DFT results

- triclinic Cu2 Eu3 Se4 in P$\bar{1}$, #2: DFT-HSE06 (remark: the magnetic order is undecided) magnetization M 1.53 μ_B/atom
- Ba2Ru2ZnSb4 in P2/m: DFT-r2SCAN magnetization M 0.00 μ_B/atom